Calculated properties

We ran transition-state theory on rev-vdW-DF2//r2SCAN+rVV10 on the etch step (*O)2SiF2 + HF(g) + H2O(g) → (*O)SiF3 + *OH + H2O(g) (HF breaking the Si-O back bond, with H2O as the proton's relay; once the site has reacted with 1 HF) on α-cristobalite SiO2 (101) slab, NH2 coverage 4.9 nm⁻² (1.63 nm² slab model) (remark: r2SCAN+rVV10 missed its lab check on barriers; the surface is metastable, as it has a lower form) and found that its log₁₀[k(25 °C)/s⁻¹] for reaction from the adsorbed complex is -9.0, its log₁₀[k(250 °C)/s⁻¹] for reaction from the adsorbed complex is -0.5 and its log₁₀[k(600 °C)/s⁻¹] for reaction from the adsorbed complex is 4.0.
When the reaction Si-H* + PCl3 → Si-PCl2* + HCl (ligand exchange on a hydrogen-ended surface) on H-terminated Si(100)-(2×1) with one H per dimer atom (lateral cell size 1.18 nm²) is calculated with transition-state theory on r2SCAN+rVV10 (remark: not checked against measurements; a lower path may exist), the log10(kf/s⁻¹) at 300 °C starting from the adsorbed pre-reaction complex is -3.1 and the log10(kf/s⁻¹) at 400 °C starting from the adsorbed pre-reaction complex is -0.7.
We ran transition-state theory on r2SCAN+rVV10 on the reaction CH(CH3)2* → H* + C3H6(g) (β-hydride elimination; the group's β H atom goes to a surface Ge atom that is two bonds from its site) at the two atoms of one dimer (Ge-CH(CH3)2 and Ge-H) on otherwise clean Ge(001)-(2×1) surface (lateral cell area of 2.56 nm²) (remark: not checked against measurements; the products lie above the transition state) and found that its log10 of the rate coefficient for crossing the barrier, in s⁻¹, at 300 °C is -0.9, its log10 of the rate coefficient for crossing the barrier, in s⁻¹, at 400 °C is 1.2 and its log10 of the rate coefficient for crossing the barrier, in s⁻¹, at 500 °C is 2.8.
When the reaction O-H* + GaCl3 → O-GaCl2* + HCl (first ligand exchange) on hydroxylated rutile SnO2(110) with 4.7 terminal and 4.7 bridging OH groups per nm² (lateral cell area of 1.29 nm²) is calculated with transition-state theory on r2SCAN+rVV10 (remark: this method missed its lab check on barriers; a lower path may exist; other bonds change too; sensitive to the slab's thickness; the products lie above the transition state), the lg(k/s⁻¹), adsorbed state → TS, at 100 °C is -1.1, the lg(k/s⁻¹), adsorbed state → TS, at 200 °C is 1.9, the lg(k/s⁻¹), adsorbed state → TS, at 300 °C is 3.9 and the lg(k/s⁻¹), adsorbed state → TS, at 400 °C is 5.2.